Simulation summary

Calculations on TaRh in No. 123 with r²SCAN yield a free-carrier plasma energy without interband screening of 7.49 eV, a lowest principal unscreened plasma frequency of 7.43 eV, a lowest-energy plasmon of 10.24 eV, a percentage of solar radiation absorbed by an opaque slab of 36 %, a T_lum (film thickness 10 nm) of 15 % and a spectral width of the hyperbolic regime of 0.00 eV.
Calculations on CeAu4Si2 in No. 65 with r²SCAN yield a L* of 77, a CIELAB a* of 0.00, a colour coordinate b* of 4 and a CIELAB chroma C* of 4.
Calculations on ZrTi2Rh3 in No. 123 with r²SCAN yield an imaginary dielectric function ε2 (interband only) at 3 eV of 19 and an imaginary dielectric function ε2 (interband only) at 5 eV of 12.
With HSE06, we obtain for (NH4)2NaCrF6 in No. 225 a calculated minimum vertical gap between the valence and conduction bands of 5.89 eV.
With r²SCAN, we obtain for LiBi2PtO6 in No. 14 a per-atom electron population of the occupied O(2p) states of 4.9 and an occupied O 2p band center relative to the Fermi level of -3.40 eV.
Calculations on TmFe6Sn6 in No. 191 with r²SCAN (remark: 4f moments left out) yield a logarithmic derivative of the magnetic moment with respect to volume of 0.75 and a bulk modulus −V(∂P/∂V) of 104 GPa.
With r²SCAN, we obtain for K2MgSiO4 in No. 29 an average Bader charge of K of 0.84 e, an average Bader charge of Mg of 1.74 e, an average Bader charge of Si of 3.30 e and an average Bader charge of O of -1.68 e.
Calculations on La6CuSe5 in No. 12 with r2SCAN+rVV10 yield an E_f of -1.90 eV atom⁻¹.
Calculations on C2H11N2O4P in No. 14 with r2SCAN+rVV10 shifted to the HSE06 gap yield an index of refraction at 589 nm along a principal axis tilted 6° from a of 1.54, a principal refractive index at 589 nm (axis nearly normal to the ab plane) of 1.55 and a RI at 589 nm (along b) of 1.56.
With r²SCAN, we obtain for Sr2Ir3Zn9 in No. 15 a ρλ product along the least favorable axis of 24.9 ×10⁻¹⁶ Ω m².
Calculations on ZrFe2B2 in No. 139 with r²SCAN (remark: metallic, and in good metals electrons carry most of the heat) yield a K/G of 1.59, a compressional wave velocity of 7.64 km s⁻¹, a transverse sound velocity of 4.47 km s⁻¹, an average sound velocity of 4.96 km s⁻¹, a T_Debye of 670 K and a κph,min of 1.9 W m-1 K-1.
With r²SCAN, we obtain for ZnInRhO4 in Imma a bulk modulus K of 173 GPa.
With r²SCAN, we obtain for Cr5Rh6Cu in Immm a Drude plasma frequency of 3.25 eV, an rms electron group velocity at EF of 2.50 ×10⁵ m/s, a ρ·λ of 13.1 ×10⁻¹⁶ Ω m², a ħω_p,min of 2.95 eV, a maximum plasma energy ħω_p of 3.46 eV and a resistivity–mean free path product along the best axis of 11.8 ×10⁻¹⁶ Ω m².
With r²SCAN, we obtain for CaAg2ZnGa in No. 44 a real permittivity ε′ at 633 nm of -18 and an optical dielectric constant (imaginary part, 633 nm) of 17.
With r²SCAN, we obtain for Nd4Si2O7Se3 in No. 141 a mean Nd Bader volume of 17.3 Å³, a mean Si Bader volume of 2.8 Å³, a mean O Bader volume of 14.1 Å³ and a mean Se Bader volume of 30.9 Å³.
With r²SCAN, we obtain for CaMgCdF6 in P42nm a per-atom electron population of the occupied Cd(4d) states of 10, a Cd 4d-band center vs. VBM (occupied states) of -4.50 eV, a per-atom electron population of the occupied F(2p) states of 5.8 and a F 2p-band center vs. VBM (occupied states) of -1.47 eV.
Calculations on K2SrPuO4 in No. 10 with r²SCAN yield a size of the spin moment per plutonium atom with spin-orbit interaction included of 3.36 Bohr magnetons.
With r2SCAN+U shifted to the HSE06 gap, we obtain for Co3Mn(PO4)4 in No. 6 a RI at 589 nm (along b) of 2.04, an index of refraction at 589 nm along a principal axis tilted 30° from a of 2.17 and a refractive index n for 589 nm light polarised at 30° to the c axis of 2.27.
Calculations on Ba2FeNbO6 in P-3m1 with r2SCAN+U yield an E_f of -2.91 eV atom⁻¹.
Calculations on Fr3Mg2F7 in No. 139 with HSE06 yield a calculated minimum vertical gap between the valence and conduction bands of 7.58 eV, a calculated band-gap energy (incl. SOC) of 6.78 eV and a calculated direct gap Eg,dir with spin-orbit coupling included of 6.80 eV.
With r2SCAN+U+rVV10, we obtain for CdVCl4 in No. 12 an effective hole mass for density of states calculations of 20 m₀, an effective density of states in the valence band at 300 K of 2.2e+21 cm⁻³ and a VB1–VB2 splitting in the spin channel of the VBM of 0.00 eV.
Calculations on Zr2As5 in No. 63 with r2SCAN+rVV10 yield an average Bader charge of Zr of 1.69 e and an average Bader charge of As of -0.68 e.
With r²SCAN, we obtain for Sr2CuO2Se in No. 123 an electron DOS mass mde of 2.0 m₀, an effective density of states in the conduction band at 300 K of 6.9e+19 cm⁻³, a ΔE to next CB (same spin) of 3.51 eV, a hole mass of 0.94 m₀, an effective hole mass for density of states calculations of 7.9 m₀ and an effective density of states in the valence band at 300 K of 5.6e+20 cm⁻³.
With r²SCAN, we obtain for ScHf2N2 in No. 71 a bulk modulus K of 178 GPa.
Calculations on BaMn2Am2O7 in I4/mmm with r2SCAN+U yield a magnetic moment of 0.00 μB per atom.
With r2SCAN+rVV10, we obtain for CoS in P4/nmm a per-atom electron population of the occupied Co(3d) states of 7.8, an occupied Co 3d band center relative to the Fermi level of -2.43 eV, a per-atom electron population of the occupied S(3p) states of 4.4 and an occupied S 3p band center relative to the Fermi level of -5.35 eV.
Calculations on inverse spinel NiGa2O4 in No. 91 with r2SCAN+U yield an average Bader charge of Ni of 1.32 e, an average Bader charge of Ga of 1.97 e and an average Bader charge of O of -1.32 e.
With r²SCAN, we obtain for BaAlB4O8(OH)·H2O in C2/c a mean Ba Bader volume of 24.0 Å³, a mean Al Bader volume of 3.4 Å³, a mean H Bader volume of 1.8 Å³, a mean B Bader volume of 1.5 Å³ and a mean O Bader volume of 15.8 Å³.
Calculations on SbCl5 in No. 194 with r2SCAN+rVV10 yield a me* of 0.46 m₀.
Calculations on Ca2Ni3CuSb4 in No. 115 with r²SCAN yield a real permittivity ε′ at 633 nm of -0.49 and an optical dielectric constant (imaginary part, 633 nm) of 7.2.
With r²SCAN, we obtain for NiIr3 in Imm2 a size of the spin moment per nickel atom with spin-orbit interaction included of 0.98 Bohr magnetons, a size of the spin moment per iridium atom with spin-orbit interaction included of 0.31 Bohr magnetons and a net spin moment with SOC of 1.86 μB per formula unit.
With HSE06, we obtain for CaCoCl4 in Cmcm a calculated band gap Eg of 4.43 eV.